Calculations on Ga2Al3P5 (I-4m2) (at 4.5 GPa) with DFT (PBE) yield a change in volume of -4.906 %.

Calculations on Ni₈SiGe₃ (#187) (pressurized to 8 GPa) with DFT (PBE) yield a change in volume of -3.984 %.

Calculations on GeSb₂S₂Te₂ (#160) (pressurized to 4 GPa) with rev-vdW-DF2 yield a change in volume of -7.550 %.

With DFT (PBEsol), we obtain for Hf₅SiN₈ (#166) (pressurized to 10 GPa) a change in volume of -3.985 %.

Calculations on NaAuC₂N₂ (#148) (pressurized to 5 GPa) with r2SCAN meta-GGA yield a change in volume of -13.97 %.

Calculations on Zn₂SSe (#160) (pressurized to 1 GPa) with DFT (PBEsol) yield a change in volume of -1.314 %.

With DFT (PBEsol), we obtain for PbSnSSe (#160) (pressurized to 2 GPa) a change in volume of -3.201 %.

Calculations on CdZn2SSe2 (P3m1) (at 1.5 GPa) with DFT (PBEsol) yield a change in volume of -2.206 %.

Calculations on Zr₂Ti₄NbN₇ (#166) (pressurized to 12 GPa) with DFT (PBE) yield a change in volume of -4.030 %.

Calculations on MoReSe₄ (#187) (pressurized to 1.5 GPa) with PBE+D3(BJ) yield a change in volume of -2.586 %.

With PBE+D3(BJ), we obtain for In2GaSeS3 (P3m1) (at 6 GPa) a change in volume of -10.88 %.

With DFT (PBEsol), we obtain for Sc₂PBr (#123) (pressurized to 4 GPa) a change in volume of -4.048 %.